When a platinum substitutional on nickel in NiRu2B2 in P4/mbm, tetragonal (1/8 substitution) is calculated with PBEsol, the energy of substitution is 0.97 eV.